Simulation summary

Q: What does r²SCAN give for monoclinic Ru2Ac3O10 (C2/m, monoclinic)?
A: The calculated band gap with spin-orbit coupling is 0.00 eV.

Q: What does r2SCAN+U give for In2GaCrO6 (R3)?
A: The elastic constant (C15) is -11.0 GPa.

Task: estimate the r²SCAN result for orthorhombic Sn3GaSr4 (Pmm2, orthorhombic).
Answer: mean interband ε2 from 800 to 2500 nm 8.5

Task: estimate the r2SCAN+rVV10 result for Sr4La2Sb3O2 (I4/mmm).
Answer: reflectance (450 nm) 33 %, reflectance (550 nm) 32 %, reflectance (633 nm) 28 % and reflectance (650 nm) 28 %

Q: What does r²SCAN give for tetragonal ZnMnZr2 (P4/mmm, tetragonal)?
A: The site moments (Zr) is -0.50 μB and the site moments (Mn) is 3.48 μB.

Task: estimate the r2SCAN+rVV10 result for monoclinic C4H12AgNS5 (Cc, monoclinic).
Answer: bulk modulus 12 GPa

Q: What does r2SCAN+U+rVV10 give for monoclinic MnCuRbBr6 (C2, monoclinic)?
A: The formation energy is -1.0 eV per atom.

Task: estimate the r²SCAN result for Sr2YPt9 (R-3m).
Answer: mean Bader charge (Sr) 1.38 e, mean Bader charge (Y) 1.96 e and mean Bader charge (Pt) -0.52 e

Q: What does r2SCAN+rVV10 give for monoclinic CrBaKS4 (P21/m, monoclinic)?
A: The calculated band gap is 0.0 eV.

Task: estimate the r²SCAN result for tetragonal Nb4Ta3 (I4/mmm, tetragonal).
Answer: unscreened plasma energy of free electrons 8.41 eV, least unscreened plasma energy over polarisations 8.14 eV, lowest plasmon 13.67 eV, plasmonic quality −ε1/ε2 at 633 nm 0.20, sunlight absorbed by an opaque piece 31 % and daylight through a 10 nm film 31 %

Q: What does r²SCAN give for monoclinic Ru3Ca2B5 (C2, monoclinic)?
A: The electrons per atom (filled shells, Ru 4d) is 7.3, the band centre from the Fermi level (filled shells, Ru 4d) is -3.29 eV, the electrons per atom (filled shells, B 2p) is 2.5 and the band centre from the Fermi level (filled shells, B 2p) is -4.12 eV.

Q: What does r2SCAN+rVV10 give for orthorhombic Ba3OTe2 (Pnma, orthorhombic)?
A: The gap slope with pressure is -28.2 meV/GPa, the calculated gap slope with log volume is 0.89 eV, the calculated least direct gap slope with log volume is 0.89 eV and the hydrostatic bulk modulus is 31.7 GPa.

Q: What does r²SCAN give for Zn2Ga5 (C2/c)?
A: The interband ε2 (0.5 eV) is 129, the interband ε2 (0.75 eV) is 89, the interband ε2 (1 eV) is 62, the interband ε2 (1.25 eV) is 45, the interband ε2 (1.5 eV) is 34 and the interband ε2 (2 eV) is 26.

Task: estimate the HSE06 result for NaInGeSe4 (I-4).
Answer: calculated least direct gap 2.69 eV and calculated band gap with spin-orbit coupling 2.61 eV

Task: estimate the r2SCAN with spin–orbit coupling result for ZnMn5S8 (F-43m).
Answer: spin magnetisation 0.49 T

Q: What does r²SCAN give for rhombohedral Pd6Sr2SiP (R-3m, rhombohedral)?
A: The mean Bader basin volume (Sr) is 19.3 Å³, the mean Bader basin volume (Pd) is 21.8 Å³, the mean Bader basin volume (Si) is 13.1 Å³ and the mean Bader basin volume (P) is 15.3 Å³.